MgMn2F6 in R-3, #148, (0001) slab, 20.3 Å thick film / TM / magnetization M: 1.1 μ_B/atom
La3FeAu in C2/m, #12, (010) slab, 3.8 Å thick film / HISS / magnetization M: 0.0 μ_B/atom
Sr2Fe2OSe2F2 in I4/mmm, (100) surface, 4.0 Å film / HSEsol / magnetization M: 0.9 μ_B/atom
GdAl2Si2 in P-3m1, #164, (11-20) slab, 8.3 Å thick film / EV93 / magnetization M: 1.5 μ_B/atom
TaCo2Te3 in P21/m, #11, free-standing 2D crystal, 2-layer stack / vdW-DF / magnetization M: 0.3 μ_B/atom
ErCu2Si2 in I4/mmm / SOGGA / magnetization M: 0.5 μ_B/atom
Y2MnAsO8 in I-4m2, #119, (100) slab, 3.5 Å thick film / optPBE-vdW / magnetization M: 0.2 μ_B/atom
orthorhombic CuGeO3 in Pmma / TM / magnetization M: 0.2 μ_B/atom